Simulation summary

Q: What does DFT (r2SCAN) give for CdZn2O3 (P3m1)?
A: The lattice constant a is 3.324 Å, the lattice constant c is 16.52 Å, the density is 6.120 g/cm³ and the mean distance to the nearest neighbour is 1.993 Å.

Task: estimate the BEEF-vdW result for AuKNaP (Ama2, #40).
Answer: mean electron effective mass 0.40 m_e

Q: What does DFT (r2SCAN) give for ScCuO2 (C2/m)?
A: The lattice constant a is 5.584 Å, the lattice constant b is 3.224 Å, the lattice constant c is 5.995 Å, the density is 4.547 g/cm³, the mean distance to the nearest neighbour is 1.902 Å and the mean distance from Sc to its 6 nearest neighbours is 2.123 Å.

Task: estimate the HSE06+D3 result for In2S4Te (C2/m, #12) (under biaxial strain of -0.75% in the (001) plane).
Answer: lowest optical phonon at the zone centre (negative if imaginary) -101.5 cm⁻¹

Task: estimate the DFT (r2SCAN) result for CaAg2GeS4 (I222).
Answer: volume 21.9 Å³/atom

Task: estimate the HISS result for LuInSe2 (R3m) (-0.5% biaxial strain in the (0001) plane).
Answer: calculated band gap 1.18 eV

Q: What does PBEsol+DMFT give for Ba3CaFe2O9 (P-3m1, #164)?
A: The largest lasting moment of a d shell in the paramagnet is 2.882 μB and the largest instantaneous moment of a d shell is 3.147 μB.

Task: estimate the DFT (r2SCAN) result for CoW (Pm-3m) (remark: not the ground state).
Answer: volume 13.5 Å³/atom

Q: What does rVV10 give for GeSe2 (I-42d, #122) (under biaxial strain of -1.5% in the (110) plane) (remark: doubtful: it relaxed to a cell whose proportions differ from the given one's by over 8%)?
A: The energy relative to the unstrained cell is 1.842 meV/atom and the mean in-plane stress, positive in tension is -0.688 GPa.

Q: What does DD-r²SCANH give for Ag2CaSe2 (P-3m1, #164)?
A: The calculated smallest direct gap is 1.808 eV.

Task: estimate the DFT-PBEsol result for Nb7Pt (P4/mmm, #123) (remark: doubtful: the average over energy may be far from the value at the Fermi level itself, and can even change the other way).
Answer: density of states within about 0.2 eV of the Fermi level 0.749 states/eV per atom

Q: What does DFT-PBEsol give for YSc5Al4 (P4/mmm)?
A: The formation energy is -0.37 eV/atom.